Computed values

| formula | space group | case | method | remark | result |
|---|---|---|---|---|---|
| Cs2RhClBr5 | I4mm | - | PBEsol+SOC | - | density of states N(E) averaged over approximately E_F ± 0.2 eV 0.978 states/eV per atom; maximum spin magnetic moment on a single atom 0.328 Bohr magnetons; maximum absolute site-resolved orbital moment m_orb 0.142 Bohr magnetons |
| tetragonal BaCuSn2Ge | I4mm | - | LAK | - | calculated electronic band gap 0.00 eV |
| cubic CsNa2Sb | Fm-3m | - | PET-OMat-S (machine-learned potential) | without LO-TO splitting | ω_max(Γ) 122 cm-1 |
| Y2ZnAl3 | P3m1 | on the lattice of Y2ZnGa3 | DFT (PBEsol) | - | calculated electronic band gap 0.00 eV |